Calculated properties

ilmenite AgBiO3, cell parameters taken from NaBiO3 by DFT (PBE) => mean NN distance 2.187 Å, ⟨d_NN⟩ (Ag site, 6-fold coordination) 2.479 Å
Ag9Pd5 (P3m1, #156), cell parameters taken from Ag9In5 by DFT (PBEsol) => mean NN distance 2.764 Å, mean radius of the first coordination shell around the palladium site 2.798 Å
VB (Fm-3m, #225), -2.25% [110] uniaxial strain, lateral dimensions fixed by DFT-LDA => mean NN distance 2.082 Å, smallest first-neighbour distance of boron 2.082 Å, longest B bond length in the first coordination shell 2.105 Å
Ba3CdSn4O12 (Pmm2, #25), cell parameters taken from Ba3SrSn4O12 by DFT (PBEsol) => mean NN distance 2.176 Å, ⟨d_NN⟩ (Cd site, 12-fold coordination) 2.883 Å
TiNbCN (P4/mmm, #123), cell parameters taken from HfNbCN by DFT (r2SCAN) => mean NN distance 2.240 Å, ⟨d_NN⟩ (Ti site, 6-fold coordination) 2.252 Å
CoRu2Ni (P-6m2), on the lattice of MoRu2Ni by DFT (PBE) => mean NN distance 2.627 Å, ⟨d_NN⟩ (Co site, 12-fold coordination) 2.674 Å
Pt2CoNi2Al5 (C2/m, #12), +1.6% [010] uniaxial strain, lateral dimensions fixed by DFT (PBEsol) => mean NN distance 2.485 Å, smallest first-neighbour distance of aluminum 2.449 Å, longest Al bond length in the first coordination shell 3.118 Å
Cs2ScTlCl6 (Fm-3m, #225), +1.6% (001) biaxial strain, out-of-plane dimension fixed by DFT (PBEsol) => mean NN distance 2.817 Å, smallest first-neighbour distance of scandium 2.468 Å, longest Sc bond length in the first coordination shell 2.488 Å
Mn3SnC (Pm-3m), +2.4% biaxial strain in the (111) plane, other dimensions held by DFT (PBEsol) => mean NN distance 2.109 Å, smallest first-neighbour distance of manganese 1.952 Å, longest Mn bond length in the first coordination shell 1.952 Å
Ba2BiNbO6 (P4/mmm, #123), cell parameters taken from Pb2BiNbO6 by DFT (PBEsol) => mean NN distance 2.219 Å, ⟨d_NN⟩ (Ba site, 12-fold coordination) 2.981 Å
BaNi2As2 (C2/m, #12), +2.4% (001) biaxial strain, out-of-plane dimension fixed by DFT (PBEsol) => mean NN distance 2.542 Å, smallest first-neighbour distance of barium 3.421 Å, longest Ba bond length in the first coordination shell 4.211 Å
ordered Zr0.2Ti0.8N (R-3m, #166), +2% [0001] uniaxial strain, lateral dimensions fixed by DFT (PBEsol) => mean NN distance 2.139 Å, smallest first-neighbour distance of titanium 2.117 Å, longest Ti bond length in the first coordination shell 2.139 Å